Calculated properties

Pd2CuSn in Fm-3m by r²SCAN → minimum Pd–Cu interatomic distance 2.71 Å, minimum Pd–Sn interatomic distance 2.71 Å
orthorhombic Ba2Rb2CsBr7 in Imm2, no. 44 by r²SCAN+rVV10 → n-type DOS effective mass 0.46 m_e, effective DOS N_c (T = 300 K) 7.9e+18 cm⁻³, CB1–CB2 separation 0.55 eV, hole effective mass 3.5 m_e, density-of-states mass m_d* for holes 5.6 m_e, N_V (300 K) 3.3e+20 cm⁻³
orthorhombic GaCa2Ba in Cmcm, no. 63 by r²SCAN → Drude plasma energy ħΩ_p 0.85 eV, √⟨v_F²⟩ 2.75 ×10⁵ m/s, bulk resistivity × electron mean free path 220 ×10⁻¹⁶ Ω m², smallest intraband plasma frequency 0.81 eV, ω_p,max 0.87 eV, ρ × λ (best axis) 198 ×10⁻¹⁶ Ω m²
orthorhombic GaNi2Ca2 in Immm, no. 71 by r²SCAN → ΔE_f -0.3 eV atom⁻¹